Computed values

| Formula | Space group | Case | Theory | Result |
|---|---|---|---|---|
| Ta3CN2 | Amm2 | Bi substituting for Ta (3-fold site), 5.56% Bi | DFT-PBE | electronic density of states near the Fermi level (within about 0.4 eV) 0.290 states/eV per atom |
| LaRu2Al2B | P4/mmm, no. 123 | neutral Ru on the Al site (Ru_Al), 24 atoms per supercell | DFT-PBE | electronic density of states near the Fermi level (within about 0.4 eV) 0.561 states/eV per atom |
| NbMoS2Se2 | P-6m2, no. 187 | neutral Nb monovacancy (V_Nb), 24 atoms per supercell | GFN1-xTB (tight binding) | electronic density of states near the Fermi level (within about 0.4 eV) 0.601 states/eV per atom |
| MoVS4 | P-6m2, no. 187 | neutral vanadium monovacancy (v_V), 24 atoms per supercell | SCAN | electronic density of states near the Fermi level (within about 0.4 eV) 0.261 states/eV per atom; spin polarisation near the Fermi level -4.76 %; net spin magnetisation per cell 0.209 Bohr magnetons; largest local spin magnetic moment μ_spin 0.082 Bohr magnetons |